First-principles data

## Ca2AgAu2Zn [Ibam]
DFT-r2SCAN results
energy of formation: -0.58 eV per atom

## Ca3MgIn4 [No. 123]
DFT-r2SCAN results
energy of formation: -0.47 eV per atom